DFT results

Crystal; Symmetry; Method; Remark; Result
ZrPdSi; P63mc, #186; MS0; -; cell volume per atom 16.9 A^3/atom
Ga5NP4; Imm2; DFT-LDA; doubtful: the gap is so narrow that the bands may be inverted; mh* (harmonic average over directions) 0.327 m₀